{"compound": "intermetallic La6Y13Pt45", "space_group": "R3m", "method": "r²SCAN", "mass per unit volume [g cm⁻³]": 15.04, "decomposition energy (negative if stable) [meV/atom]": 145, "cohesive energy per atom [eV atom⁻¹]": 6.18, "DOS(EF) [per eV per atom]": 0.27}
{"compound": "Ca2AgSi2 (calcium silver silicide)", "space_group": "C2/m", "method": "GGA-PBEsol", "mass per unit volume [g cm⁻³]": 3.81, "decomposition energy (negative if stable) [meV/atom]": 9, "DOS(EF) [per eV per atom]": 0.33}
{"compound": "ordered BeGe0.5Si0.5N2", "space_group": "I-4", "method": "r²SCAN", "mass per unit volume [g cm⁻³]": 4.13, "decomposition energy (negative if stable) [meV/atom]": 7, "cohesive energy per atom [eV atom⁻¹]": 5.47}
{"compound": "Y3GaS6 (yttrium gallium sulfide)", "space_group": "Cmc2_1", "method": "r²SCAN", "mass per unit volume [g cm⁻³]": 3.83, "decomposition energy (negative if stable) [meV/atom]": -8, "cohesive energy per atom [eV atom⁻¹]": 5.31}
{"compound": "Mn2PtB2", "space_group": "Cmmm", "system": "no spin", "method": "r²SCAN", "mass per unit volume [g cm⁻³]": 11.52, "cohesive energy per atom [eV atom⁻¹]": 5.03, "DOS(EF) [per eV per atom]": 1.143}
{"compound": "Nd3AsSe3", "space_group": "I4_132", "method": "r²SCAN+rVV10", "mass per unit volume [g cm⁻³]": 5.78, "decomposition energy (negative if stable) [meV/atom]": 71}
{"compound": "ThO(CO3) (thorium oxycarbonate)", "space_group": "Pmma", "method": "r²SCAN+rVV10", "mass per unit volume [g cm⁻³]": 5.02, "cohesive energy per atom [eV atom⁻¹]": 6.97}
{"compound": "hessite (silver telluride)", "method": "r²SCAN+rVV10", "mass per unit volume [g cm⁻³]": 8.24, "decomposition energy (negative if stable) [meV/atom]": 34, "cohesive energy per atom [eV atom⁻¹]": 3.00, "DOS(EF) [per eV per atom]": 0.00, "lab value": "density = 8.405 g/cm³ (hessite, X-ray density), cohesive energy = 2.82 eV per atom (heats of formation)"}
{"compound": "Li2PbMgSn2O8", "space_group": "P4_32_12", "method": "r²SCAN", "mass per unit volume [g cm⁻³]": 5.89, "decomposition energy (negative if stable) [meV/atom]": 15, "cohesive energy per atom [eV atom⁻¹]": 4.55}
{"compound": "Sb2O5 (antimony pentoxide)", "space_group": "Pnma", "method": "r²SCAN", "mass per unit volume [g cm⁻³]": 6.57, "decomposition energy (negative if stable) [meV/atom]": 17, "cohesive energy per atom [eV atom⁻¹]": 4.15, "lab value": "Sb2O5 (C2/c): density = 6.7 g/cm³, cohesive energy = 4.2 eV per atom"}
{"compound": "Rb3SrIO6", "space_group": "C2/m", "method": "r²SCAN", "mass per unit volume [g cm⁻³]": 4.46, "cohesive energy per atom [eV atom⁻¹]": 3.60}
{"compound": "Na12Ce7O19(O2)", "space_group": "P1", "method": "r²SCAN", "mass per unit volume [g cm⁻³]": 4.58, "decomposition energy (negative if stable) [meV/atom]": 47, "cohesive energy per atom [eV atom⁻¹]": 5.15}
{"compound": "Nb4MnAlSi2 (niobium manganese aluminum silicide)", "space_group": "I4/mcm", "method": "r²SCAN", "mass per unit volume [g cm⁻³]": 6.76, "decomposition energy (negative if stable) [meV/atom]": 89, "cohesive energy per atom [eV atom⁻¹]": 5.74, "DOS(EF) [per eV per atom]": 0.45}
{"compound": "PdF2-type NiF2", "space_group": "Pa-3", "method": "r²SCAN+U", "mass per unit volume [g cm⁻³]": 5.28, "decomposition energy (negative if stable) [meV/atom]": 41, "lab value": "NiF2 (P42/mnm): density = 4.72 g/cm³ (pycnometry in benzene)"}
{"compound": "Ni2O3 (nickel(III) oxide)", "space_group": "C2/m", "method": "r²SCAN+U", "mass per unit volume [g cm⁻³]": 5.43, "decomposition energy (negative if stable) [meV/atom]": 98, "lab value": "Ni2O3 (phase not stated): density = 4.83 g/cm³"}
{"compound": "Ga2Se3 (gallium(III) selenide)", "space_group": "P6_1", "method": "r²SCAN", "mass per unit volume [g cm⁻³]": 4.93, "decomposition energy (negative if stable) [meV/atom]": -17, "cohesive energy per atom [eV atom⁻¹]": 3.35, "lab value": "Ga2Se3 (phase not stated): cohesive energy = 3.37 eV per atom (heats of formation)"}
{"compound": "Ba2Sb2O7", "space_group": "Imma", "method": "r²SCAN", "mass per unit volume [g cm⁻³]": 6.42, "decomposition energy (negative if stable) [meV/atom]": 19, "cohesive energy per atom [eV atom⁻¹]": 4.88}
{"compound": "ordered Hf0.5Zr0.5CoAl4Sb2", "space_group": "I4/mmm", "method": "r²SCAN", "mass per unit volume [g cm⁻³]": 5.61, "decomposition energy (negative if stable) [meV/atom]": 354, "cohesive energy per atom [eV atom⁻¹]": 3.87, "DOS(EF) [per eV per atom]": 0.17}
{"compound": "intermetallic Ti25Pd27Sn26", "space_group": "R3", "method": "r²SCAN", "mass per unit volume [g cm⁻³]": 7.77, "decomposition energy (negative if stable) [meV/atom]": 29, "cohesive energy per atom [eV atom⁻¹]": 4.61, "DOS(EF) [per eV per atom]": 0.27}
{"compound": "Cu16Hg8Si7PoTe32", "space_group": "Cm", "method": "HSEsol", "mass per unit volume [g cm⁻³]": 6.62, "decomposition energy (negative if stable) [meV/atom]": 24}
{"compound": "Cs2(SH)(SeH)", "space_group": "Pm", "method": "r²SCAN+rVV10", "mass per unit volume [g cm⁻³]": 3.37, "decomposition energy (negative if stable) [meV/atom]": 41, "cohesive energy per atom [eV atom⁻¹]": 2.89}
{"compound": "NaSH (sodium hydrosulfide)", "space_group": "P4/nmm", "method": "r²SCAN+rVV10", "mass per unit volume [g cm⁻³]": 1.68, "decomposition energy (negative if stable) [meV/atom]": 32, "cohesive energy per atom [eV atom⁻¹]": 2.97, "lab value": "NaSH (rhombohedral, R-3m): density = 1.79 g/cm³"}
{"compound": "Gd3O4 (gadolinium oxide)", "space_group": "P-3m1", "method": "r²SCAN", "mass per unit volume [g cm⁻³]": 8.08, "decomposition energy (negative if stable) [meV/atom]": 45, "cohesive energy per atom [eV atom⁻¹]": 6.85}
{"compound": "Ca6Cu6BiSbP4", "space_group": "Amm2", "method": "r²SCANh", "mass per unit volume [g cm⁻³]": 4.89, "decomposition energy (negative if stable) [meV/atom]": 31}
{"compound": "CsLiNi12Sb2O18", "space_group": "Cm", "method": "r²SCAN+U", "mass per unit volume [g cm⁻³]": 5.77, "decomposition energy (negative if stable) [meV/atom]": 29}
{"compound": "Cs2TeCl2F4", "space_group": "P-1", "method": "r²SCAN", "mass per unit volume [g cm⁻³]": 3.58, "cohesive energy per atom [eV atom⁻¹]": 3.37}
{"compound": "InGaS3", "space_group": "P61", "method": "r²SCAN", "mass per unit volume [g cm⁻³]": 3.89, "decomposition energy (negative if stable) [meV/atom]": -9, "cohesive energy per atom [eV atom⁻¹]": 3.60}
{"compound": "Zr2W3Os", "space_group": "R-3m", "method": "r²SCAN", "mass per unit volume [g cm⁻³]": 14.17, "cohesive energy per atom [eV atom⁻¹]": 7.46, "DOS(EF) [per eV per atom]": 0.65}
{"compound": "Nb2BC", "space_group": "Cmcm", "method": "r²SCAN", "mass per unit volume [g cm⁻³]": 7.52, "cohesive energy per atom [eV atom⁻¹]": 7.40, "DOS(EF) [per eV per atom]": 0.336}
{"compound": "LuAgS2", "space_group": "R-3m", "method": "r²SCAN", "mass per unit volume [g cm⁻³]": 6.94, "decomposition energy (negative if stable) [meV/atom]": 31, "cohesive energy per atom [eV atom⁻¹]": 4.74}
{"compound": "UO2(SeO4)", "space_group": "P-1", "method": "r²SCAN+D4", "mass per unit volume [g cm⁻³]": 5.14}
{"compound": "Ca15PbHfO3(SeO3)15", "space_group": "P1", "method": "GGA-PBEsol", "mass per unit volume [g cm⁻³]": 4.38, "decomposition energy (negative if stable) [meV/atom]": 37}